We ran DFT-r2SCAN on a C substitutional on B in Ga2Co21B6 (#225) (sublattice concentration 1/6) and found that its length of lattice vector a is 10.39 Å, its average bond length at the dopant site (8 nearest neighbors) is 2.038 Å and its relative variation of the volume per atom is -0.175 %.
When a neutral vacant Cd site (site 4 of 5) in ZnCd5Te6 (#6) (24-atom cell, chemical potentials of the pure elements) is calculated with DFT-PBEsol, the formation energy is 2.41 eV.
We ran HSE06+D3 on HfZr2TiS8 (Pm) and found that its calculated band-gap energy is 1.45 eV.
When In2PdZr (1 1 0) (#123) (4.5 Å thick film) is calculated with DFT-PBEsol, the surface energy γ is 1.26 J m-2.
We ran r2SCAN+rVV10 on Zn substituting for Ni in SrNiO3 (Pm-3m) (1 in 8) (remark: doubtful) and found that its electronic DOS in a window of about ±0.4 eV centered on the Fermi energy is 0.696 states/eV per atom, its spin polarisation in the vicinity of the Fermi level is -50.11 %, its net μ_spin per cell is 1.998 μ_B and its highest spin moment of any atom is 0.746 μ_B.
When HfZn2Ga2 (Cmcm) is calculated with DFT-PBEsol, the lowest zone-center optical phonon frequency (negative if imaginary) is 72.63 cm-1.
When Mo5Sb4 (I4/m) is calculated with DFT-r2SCAN, the length of lattice vector a is 10.15 Å and the length of lattice vector c is 3.454 Å.
When a neutral vacant Ba site (site 2 of 2) in Ir2CaBa3O9 (#164) (30 atoms/cell) is calculated with DFT-PBEsol (remark: doubtful), the electronic DOS in a window of about ±0.4 eV centered on the Fermi energy is 0.567 states/eV per atom, the spin polarisation in the vicinity of the Fermi level is -1.66 %, the net μ_spin per cell is 2.113 μ_B and the highest spin moment of any atom is 0.622 μ_B.
We ran DFT (LDA) on neutral interstitial O in Pd3YMg2 (#123) (24-atom cell, chemical potentials of the pure elements) (remark: doubtful: it includes the strain energy of another functional's geometry) and found that its formation energy is -4.93 eV.
We ran PET-OMAD-S (machine-learned potential) on V8N (P42/mnm) and found that its stiffness matrix element C44 is 42.83 GPa, its Poisson's ratio (Voigt–Reuss–Hill average) is 0.362, its isotropic aggregate VP is 6.520 km/s, its transverse acoustic velocity vT in polycrystalline form is 3.034 km/s and its θD from elastic constants is 443.0 K.
When a Ge substitutional on Sb in ordered InP0.25As0.25Sb0.5 (#115) (sublattice concentration 1/8) is calculated with DFT-HSE06, the substitutional energy is 1.09 eV.
We ran DFT-HSE06 on the (111) surface of Mn8N (Fm-3m) (8.2 Å film) and found that its calculated band-gap energy is 0.00 eV.
When the (100) surface of Au2Cu8Si (C2/m) (19.0 Å film) is calculated with DFT-PBEsol, the surface energy γ is 1.61 J m-2.
We ran DFT-PBEsol on PtFeHf4 (#124) and found that its stiffness matrix element C33 is 236.2 GPa, its stiffness matrix element C44 is 41.30 GPa, its Poisson's ratio (Voigt–Reuss–Hill average) is 0.373, its isotropic aggregate VP is 3.740 km/s, its transverse acoustic velocity vT in polycrystalline form is 1.681 km/s and its θD from elastic constants is 213.3 K.
When a Sb substitutional on Mg (site 1 of 3) in MoMg3O6 (#146) (sublattice concentration 1/21) is calculated with r2SCAN+D3(BJ)-ATM, the substitutional energy is 4.53 eV.
We ran TM on a neutral vacant Pd site (site 2 of 4) in Pd9TiMg2 (#123) (48-atom cell, chemical potentials of the pure elements) (remark: doubtful: it includes the strain energy of another functional's geometry) and found that its formation energy is 1.74 eV.
We ran HISS on a neutral Mg antisite on the Rh site (next to 2 In and 6 Mg) in InRh3Mg2 (#65) (54 atoms/cell) and found that its electronic DOS in a window of about ±0.4 eV centered on the Fermi energy is 0.264 states/eV per atom.
When a Te substitutional on P in ordered Hf0.5Ti0.5As0.5P0.5 (#186) (sublattice concentration 1/8) is calculated with optB88-vdW, the electronic DOS in a window of about ±0.4 eV centered on the Fermi energy is 0.400 states/eV per atom.
We ran vdW-DF3-opt2 on a neutral Si antisite on the Sn site in ordered Sn0.125Ge0.625Si0.25 (#6) (32 atoms/cell) (remark: doubtful: the k-points may have missed a band edge, or a crossing of bands) and found that its calculated HOMO-LUMO energy gap ΔEHL is 0.084 eV.
We ran DFT-HSE06 on BaLaNO (Pmc21) and found that its length of lattice vector a is 4.256 Å, its lattice parameter b is 7.374 Å and its length of lattice vector c is 6.045 Å.
We ran MS-PBEl on the (001) surface of RbClF (I4/mmm) (9.2 Å film) and found that its electron affinity χ is 1.93 eV.
We ran PET-OMAD-S (machine-learned potential) on La4Mg3Ge (#123) and found that its average volume per atom is 28.6 Å3/atom.
When As substituting for Se (next to 1 Mo and 2 Ti) in a sheet of TiMoSe4 (12.5% As) is calculated with v2-sregTM, the electronic DOS in a window of about ±0.4 eV centered on the Fermi energy is 0.668 states/eV per atom.
When ordered CsMgZn3As2.5P0.5 (#42) is calculated with DFT-HSE06, the calculated band-gap energy is 1.00 eV.